With r2SCAN+rVV10, we obtain for VCr₂Na₂Te₆ in C2/m, monoclinic an absolute value of the nuclear quadrupole coupling constant of chromium of 2.59 MHz, a highest Cr NQR frequency of 1.32 MHz, an electric field gradient Vzz at V of -6.70 ×10²¹ V/m², a V quadrupolar asymmetry parameter ηQ of 0.37, an absolute value of the nuclear quadrupole coupling constant of vanadium of 8.42 MHz and a highest V NQR frequency of 1.78 MHz.
With r2SCAN, we obtain for AlAgAu₂ in Imm2, orthorhombic a perceptual lightness L* of 87, an a* value of 1, a CIELAB b* (+ yellow, − blue) of 8 and a CIE 1976 a,b chroma of 8.